Crystal & Space group & Case & Functional & Hole mass (harmonic mean over directions) [m_e] & Median energy of the optical transitions [eV] \\
\hline
ZnAl$_2$S$_2$TeSe & P1 & fixed ZnGa$_2$S$_2$TeSe cell & DFT (PBEsol) & 0.892 & 5.358 \\